Calculated properties

At the DFT-HSE06 level, a Si vacancy near the Al₂O₃/4H-SiC(0001) interface (0.8 Å into the 4H-SiC from interface 1, the Si face, (0001), of 4H-SiC against Al2O3, at a site bonded to 3 C + 1 O) (remark: one site in one model; a metastable level; the defect moves or rebonds away from this site; a broken-symmetry spin state; this method missed its lab check; includes rebonding) shows a Franck–Condon level for +1 → 0 above the valence band top of 4H-SiC of 3.12 eV, an E(q = 0, geometry of q = +1) − E(q = 0, relaxed geometry) of 0.80 eV, a Franck–Condon level for 0 → +1 above the valence band top of 4H-SiC of 1.56 eV, an E(q = +1, geometry of q = 0) − E(q = +1, relaxed geometry) of 0.76 eV and a ΔQ between the relaxed geometries of charge states +1 and 0 of 5.5 amu^½ Å.
According to DFT-HSE06, C substituting for Si near the SiO₂/4H-SiC interfaces on the (0001) and (000-1) faces, model 3 (1.7 Å into the amorphous SiO2 from interface 1, the Si face, (0001), of 4H-SiC against SiO2, at a site bonded to 4 O) (remark: one site in one model; a metastable level; this method missed its lab check; includes rebonding) has a Franck–Condon level for -2 → -1 above the valence band top of 4H-SiC of 0.34 eV, an E(q = -1, geometry of q = -2) − E(q = -1, relaxed geometry) of 1.97 eV and a ΔQ between the relaxed geometries of charge states -1 and -2 of 7.8 amu^½ Å.